Computed values

## MnGeO4(0 1 0) in P21/c
r2SCAN meta-GGA results
surface formation energy: 1.32 J/m2

## ScZrPd6 intermetallic in P4/mmm, (1 1 3) surface
r2SCAN meta-GGA results
surface formation energy: 1.92 J/m2

## AlGaNb2Ti4H2(1 0 4) in Amm2
DFT (PBEsol) results
surface formation energy: 2.17 J/m2

## chalcopyrite magnesium silicon arsenide(1 1 0)
r2SCAN meta-GGA results
surface formation energy: 0.73 J/m2

## palladium silicide Pd3Si2 in P21/m, (1 1 -1) surface
r2SCAN meta-GGA results
surface formation energy: 1.25 J/m2

## GaGe8As(0 1 0) in Imm2
r2SCAN meta-GGA results
surface formation energy: 1.02 J/m2

## PdSeS in Cc, (111) surface
r2SCAN+rVV10 results
remark: may be polar
surface formation energy: 0.87 J/m2

## PtSn3Se4S4 in P-3m1, (10-10) surface
r2SCAN+rVV10 results
surface formation energy: 0.62 J/m2

## HgCu2GeTeS3(0 0 1) in Cm
r2SCAN+rVV10 results
surface formation energy: 0.47 J/m2

## Al2GaZn4Au3Li10As10(1 5 0) in C2
r2SCAN meta-GGA results
surface formation energy: 0.58 J/m2

## potassium strontium lanthanum telluride KSrLa3Te10 in I4mm, (1 1 8) surface
r2SCAN+rVV10 results
surface formation energy: 0.50 J/m2

## RuSeS in P213, (110) surface
r2SCAN meta-GGA results
surface formation energy: 1.42 J/m2